{"formula": "gaseous Al2(NHtBu)2(NMe2)4 in the saturated vapor over solid Al2(NHtBu)2(NMe2)4", "case": "molecular crystal, space group P21/c, 2 formula units per primitive cell", "xc": "r2SCAN+rVV10//rev-vdW-DF2", "remark": "the same calculation in rev-vdW-DF2 missed its lab check on differences between like compounds; melting and decomposition are ignored", "mole fraction (at the temperature where the vapor pressure is 1 Torr)": 1}
{"formula": "the reaction AlH(CH3)* → AlH* + CH3* on Al/Cu-terminated η2-CuAl(001) (axes b < c < a)", "xc": "r2SCAN+rVV10//rev-vdW-DF2", "remark": "this method puts whole depositions too far uphill", "reaction energy (each species adsorbed separately) [eV]": 0.11}
{"formula": "ordered Hf₀.₅Zr₀.₅O₂", "sg": "Pc", "case": "complex formed by a strontium substitutional on hafnium and an oxygen-site vacancy, polar orthorhombic phase, Hf and Zr in alternate (001) planes, charge -2, on the O site with 2 Hf at 2.04 to 2.13 Å and 1 Zr at 2.17 Å", "xc": "r2SCAN meta-GGA", "remark": "the vacancy's electrons may be shared out unevenly", "Bader charge of O (one atom 3.0 Å from the defect's centre) [e]": -1.35, "Bader charge of O (mean over 2 atoms 3.1 Å from the defect's centre) [e]": -1.34, "Bader charge of O (one atom 3.3 Å from the defect's centre) [e]": -1.36, "Bader charge of Zr (one atom 3.4 Å from the defect's centre) [e]": 2.62, "Bader charge of O (mean over 3 atoms 3.4 Å from the defect's centre) [e]": -1.35, "Bader charge of O (one atom 3.7 Å from the defect's centre) [e]": -1.36}
{"formula": "aqueous cleavage of the Ge-Ge bond of Ge(OGeH₃)(GeH₃)₂-GeH₃ (a cluster model of germanium under its native oxide) by OH⁻", "case": "3 further explicit waters, etchant at 1 mol/L, direct path with no adduct", "xc": "PBE0-D3(BJ)/SMD//B3LYP-D4", "remark": "this method missed its lab check; ωB97M-V's barriers for Ge and SiGe are far above those from measured etch rates", "Gibbs energy barrier at 25 °C (largest rise from the reactants or any minimum reached first) [kJ/mol]": 86.4, "log10 of the Eyring rate per bond in s⁻¹ (25 °C, 1 mol/L of etchant)": -2.3}
{"formula": "α-GaN", "case": "chromium substitutional on gallium, charge -1, spin 2, about C3v symmetry, nucleus: Ga with 4 N at 1.91 to 1.96 Å, 3.19 Å from the atom with the most spin, mean of 3 alike", "xc": "HSE06 hybrid DFT", "remark": "the isotropic part lacks core polarization", "isotropic ⁶⁹Ga hyperfine coupling a [MHz]": 7.09, "axial ⁶⁹Ga hyperfine coupling b (A∥ = a + 2b) [MHz]": 0.62}
{"formula": "breakup of surface-bound RhCl(PF₃)₂ into adsorbed RhCl(PF₃) and PF₃ fragments on the (211) face of rhodium already carrying 7.3 CO per square nanometer", "case": "1.78 nm² cell", "xc": "optB88-vdW//rev-vdW-DF2", "remark": "the same calculation in rev-vdW-DF2 missed its lab check on clean surfaces' barriers", "energy of the transition state relative to the gas-phase reactant [eV]": -3.13}
{"formula": "Cl-decorated O vacancy near the interface of amorphous La₂O₃ on amorphous SiO₂", "case": "1.8 Å into the amorphous La2O3 from interface 1", "xc": "HSE06 hybrid DFT", "remark": "one site in one model; the defect moves or rebonds away from this site; a lower structure may be missing; includes a wider rearrangement of the stack; not checked against measurements", "binding energy (positive if bound) relative to a free Cl atom (Fermi level at the VBM of amorphous La2O3) [eV]": 1.01, "binding energy (positive if bound) relative to a free Cl atom (Fermi level at mid-gap of amorphous La2O3) [eV]": 3.38}
{"formula": "amorphous In-Ga-Zn oxide (In:Ga:Zn = 5:1:6)", "case": "O atom (bonded to 3 In at 2.03 to 2.22 Å), defect-free, quenched sample 5", "xc": "r2SCAN with semicore states", "remark": "such values missed their lab check; a learned potential made the glass", "quadrupole coupling C_Q of ¹⁷O [MHz]": 4.60}
{"formula": "OsAl", "sg": "Pm3̄m", "case": "iron diffusing by the vacancy mechanism, on Os's site, paired with a vacancy of Os, rich limits set by the pure elements or spontaneous vacancies, ignoring other compounds", "xc": "PBEsol on r2SCAN geometries", "remark": "the same calculation in r2SCAN missed its lab check; an upper bound; diffusion in real samples may be far faster", "activation energy of diffusion with equilibrium vacancies (Os-rich) [eV]": 4.17, "activation energy of diffusion with equilibrium vacancies (Al-rich) [eV]": 3.47}
{"formula": "SiO₂ on Si₀.₅Ge₀.₅(001) pseudomorphic to Si", "case": "Si dangling bond (backed by two Si and one Ge, a model of the Pb1 centre) near the interface, 1.0 Å into the Si0.5Ge0.5 from interface 1, total charge 0, reaction: Si• + HCl → Si-Cl + H", "xc": "RPBE", "remark": "one path at one site in one model; not checked against measurements", "energy of the initial state relative to the neutral dangling bond alone and HCl in the gas [eV]": 0.65, "energy of the final state relative to the neutral dangling bond alone and HCl in the gas [eV]": 2.12, "reaction energy from separated reactants to separated products [eV]": 2.02}
{"formula": "an O vacancy with added NH near the interface of SiO2 on Si(001) (model 2)", "case": "0.2 Å into the amorphous SiO2 from interface 1", "xc": "HSE06 hybrid DFT", "remark": "one site in one model; shallow levels aren't counted", "stable charge across the gap of Si [e]": 0.00}
{"formula": "W substituting for Si at the (131) twin boundary in C54 TiSi₂", "case": "1.37 solute atoms per nm², with a the shortest axis and c the longest", "xc": "PBEsol + Landauer transport", "remark": "the same calculation in r2SCAN missed its lab check on pure metals' clean boundaries; may not be converged", "specific resistance added to the clean boundary's [fΩ m²]": 0, "specific resistance [fΩ m²]": 1.92, "mean electron reflection probability [%]": 54.5, "Landauer conductance per area [×10¹⁵ S/m²]": 0.2834}
{"formula": "the gas-phase protolysis Ta(CH3)3Cl2 + HI → Ta(CH3)3ClI + HCl", "xc": "transition-state theory with Eckart tunneling on r2SCAN-D4//ωB97X-D3(BJ)", "remark": "the same calculation in ωB97M-V missed its lab check on rates", "log10 of the rate constant in cm³ molecule⁻¹ s⁻¹ (100 °C, high-pressure limit)": -21.8, "log10 of the rate constant in cm³ molecule⁻¹ s⁻¹ (200 °C, high-pressure limit)": -20.0, "log10 of the rate constant in cm³ molecule⁻¹ s⁻¹ (300 °C, high-pressure limit)": -18.8, "log10 of the rate constant in cm³ molecule⁻¹ s⁻¹ (400 °C, high-pressure limit)": -17.9}
{"formula": "Sb2Te3", "case": "recoiling Sb atom, tetradymite structure, bonded to 6 Te, 140-atom cell at 0 K, at r2SCAN+rVV10's lattice, kicked along [-1 0.13 0.87 0.07], 18° from pointing at a bonded neighbour, on a line that passes 0.9 Å from the Te atom 2.8 Å ahead, one trajectory after a recoil of 32.6 eV", "xc": "r2SCAN molecular dynamics", "number of vacant Sb sites left": 1, "number of vacant Te sites left": 0.00, "number of atoms left out of place (interstitial, shifted or on another element's site)": 3, "number of atoms that took a like atom's site": 1, "final distance of the struck atom from its site [Å]": 4.2}
{"formula": "ZrCl₄ adsorbed on silicon (100)-(2×1) terminated with one Br per dimer atom", "case": "coverage 0.85 per nm², intact", "xc": "HSE06-D3//r2SCAN+rVV10", "remark": "not checked against measurements", "adsorption energy (negative if bound) [eV]": -0.50}
{"formula": "rocksalt-structured ZnO with substitutional Ge (2.08% of cation sites) and charge-compensating cation vacancies (2.08% of cation sites)", "case": "stress-free, one quasi-random Zn46GeO48 cell", "xc": "DFT-LDA", "remark": "the same calculation in r2SCAN+rVV10 missed its lab check", "energy relative to the wurtzite phase [meV per formula unit]": 170.5}
{"formula": "Nb_W+F_Se complex, two substituents on neighbouring sites, in isolated free-standing monolayer 2H-WSe₂", "xc": "dielectric-dependent range-separated hybrid r2SCAN", "remark": "such values missed their lab check", "transition level above valence band (0/-1) [eV]": 2.13, "transition level below conduction band (0/-1) [eV]": 0.45, "transition level relative to the vacuum level (0/-1) [eV]": -3.64}
{"formula": "Ni2Al3", "sg": "P-3m1", "case": "Mg migration by the vacancy mechanism, starting from Mg on Ni's site and a vacancy of Ni, whose lowest pair has Mg moved to Al's site, rich limits set by the pure elements or spontaneous vacancies, ignoring other compounds", "xc": "RPBE on r2SCAN geometries", "remark": "the same calculation in r2SCAN missed its lab check; an upper bound; diffusion in real samples may be far faster", "activation energy of diffusion with equilibrium vacancies (Ni-rich) [eV]": 3.58, "activation energy of diffusion with equilibrium vacancies (Al-rich) [eV]": 2.10}
{"formula": "amorphous Si₃N₄ with one added Fe atom", "case": "mean over cells' lowest sites", "xc": "HSE06 on r2SCAN geometries", "remark": "not checked against measurements; a learned potential made the glass; the guest binds to a flaw of the glass in some cells; this method may prefer other sites; charge or spin leaves the guest in some cells; an electronic state is unsure", "transition level above valence band (0/-1) [eV]": 2.94}
{"formula": "ordered Mg₀.₁₂₅Zn₀.₈₇₅Se", "sg": "F4̄3m", "case": "indium substitutional on magnesium, an ordered alloy", "xc": "r2SCAN with HSE06 band edges", "remark": "this method missed its lab check", "highest stable charge [e]": 1, "lowest stable charge [e]": 0.00}
{"formula": "first transition state in the aqueous cleavage of the Si-O bond of Si(CH2OH)(OH)2-OSiH3 (a cluster model of a low-k film or a silane's monolayer) by acid hydrolysis with H3O⁺", "case": "3 further explicit waters, etchant at 1 mol/L, associative path; at this point: Si-O forms and 2 H transfers", "xc": "B3LYP-D4/C-PCM", "Si-O distance (bond to the leaving group) [Å]": 1.837, "magnitude of the imaginary frequency [cm-1]": 374, "Si-O distance (forming bond) [Å]": 1.933, "angle between the forming bond and the bond to the leaving group [degrees]": 178}
{"formula": "pristine InP(110)", "case": "band of the symmetric Mo-O stretch of O bonded to In and Mo (one mode per cell) at the reacting site after the step MoO2Cl2 → MoO2Cl* + Cl*, 1.5 nm² cell", "xc": "DFT (PBEsol)", "remark": "not checked against measurements; the product may have lower forms", "infrared intensity (per cell, field normal to the surface) [km/mol]": 0.2}
{"formula": "amorphous In-Zn oxide (In:Zn = 1:5)", "case": "O atom (neighbours Zn at 1.96 Å (which has 4 O), Zn at 1.97 Å (4 O), In at 2.18 Å (6 O), Zn at 2.35 Å (5 O)), defect-free, quenched sample 6, 1 eV broadening, energy scale calibrated to ZnO's measured peak", "xc": "LAK with a full core hole on r2SCAN geometries", "remark": "such values missed their lab check; a learned potential made the glass", "onset of the O K-edge absorption (where the cross-section reaches 0.25 Mb) [eV]": 531.46, "centroid of the O K-edge absorption (over 528 to 548 eV) [eV]": 538.24, "peak energy of the O K-edge absorption (1st of 3 peaks) [eV]": 533.7, "peak energy of the O K-edge absorption (2nd of 3 peaks) [eV]": 537.1, "peak energy of the O K-edge absorption (3rd of 3 peaks) [eV]": 542.9}
{"formula": "gaseous MgCp(SiMe3)⁻", "case": "doublet, anion of: (cyclopentadienyl)(trimethylsilyl)magnesium", "xc": "ωB97X-D3(BJ)", "remark": "the ion is at best metastable", "shortest Mg-C distance (center to ligand) [Å]": 2.438, "longest Mg-C distance (center to ligand) [Å]": 2.533, "Mg-Si distance [Å]": 2.623, "Cp-Mg-Si angle [degrees]": 116}
{"formula": "bare amorphous Al2O3", "case": "C atom (bonded to O and 2 C) of intact adsorbed acetylacetone (enol), coverage 0.90 per nm²", "xc": "r2SCAN+rVV10", "remark": "one small patch, and a learned potential made the glass; at best metastable, as a reacted form is lower", "bond length C-O [Å]": 1.32, "shortest bond length C-C [Å]": 1.35, "longest bond length C-C [Å]": 1.49, "height above the adsorbate-free surface's top heavy atom [Å]": 2.5}
{"formula": "ordered GeSe₀.₂₅S₀.₇₅", "sg": "P1̄", "case": "lithium interstitial, an ordered alloy, with the pure elements as reservoirs", "xc": "rev-vdW-DF2 with HSE06 band edges", "remark": "a lower state may be missing; not checked against measurements", "formation energy with Fermi level in mid gap [eV]": -0.70, "most stable charge with Fermi level in mid gap [e]": 1}
{"formula": "α-cristobalite SiO2(101) with 4.9 single silanols per nm²", "case": "etch step (*NH)SiF(CH3)2 + HF(g) + H2O(g) → *NH2 + H2O(g) + SiF2(CH3)2(g) (HF breaking the last Si-N back bond, with H2O as the proton's relay), 1.63 nm² cell", "xc": "transition-state theory on HSE06-D3(BJ)//r2SCAN+rVV10 with a ωB97M-V cluster correction", "remark": "r2SCAN+rVV10 missed its lab check on barriers; a higher saddle may lie on the way", "log10 of the rate constant of crossing the barrier in s⁻¹ (from the adsorbed state, 25 °C)": -0.3, "log10 of the rate constant of crossing the barrier in s⁻¹ (from the adsorbed state, 250 °C)": 5.1, "log10 of the rate constant of crossing the barrier in s⁻¹ (from the adsorbed state, 600 °C)": 7.9}
{"formula": "monoclinic HfO₂", "sg": "P2₁/c", "case": "complex formed by a nitrogen substitutional on oxygen and an oxygen-site vacancy, on the O site with 4 Hf neighbours at a mean 2.20 Å and the O site with 3 Hf neighbours at a mean 2.08 Å, net spin 1 μB at charge 0 and 0 μB at charge -1, in a metastable form at charge -1", "xc": "DD-r2SCAN", "remark": "the host also self-traps holes; such values missed their lab check", "emission width at 0 K (hole capture at charge -1) [eV]": 0.49}
{"formula": "amorphous Sc₂O₃ with one added Ru atom", "case": "charge -1, mean over cells' lowest sites", "xc": "r2SCAN meta-GGA", "remark": "this method missed its lab check; a learned potential made the glass", "distance from Ru to its nearest atom [Å]": 2.00}
{"formula": "amorphous La₂O₃ with one added Rh atom", "case": "charge -1, mean over cells' lowest sites", "xc": "r2SCAN meta-GGA", "remark": "this method missed its lab check; a learned potential made the glass", "distance from Rh to its nearest atom [Å]": 2.08}
{"formula": "amorphous In-Ga oxide (In:Ga = 1:2)", "case": "O atom (bonded to 2 In and 1 Ga; 3.69 Å from the defect) at an O vacancy holding one H (charge +1; as H on metal; the missing O was bonded to 2 In and 1 Ga; nearest metals Ga at 1.7 Å, In at 2.1 Å, In at 2.3 Å, Ga at 3.4 Å and Ga at 3.5 Å)", "xc": "LAK on r2SCAN geometries", "remark": "such values missed their lab check; a learned potential made the glass", "quadrupole coupling C_Q of ¹⁷O [MHz]": 5.22}
{"formula": "gas-phase dissociation Mn(OH)(acac)⁻ → Mn(OH)⁻ + acac", "case": "acac: acetylacetonato", "xc": "ωB97M-V//ωB97X-D3(BJ)", "remark": "not checked against measurements; spin-contaminated", "dissociation energy at 0 K [eV]": 3.78}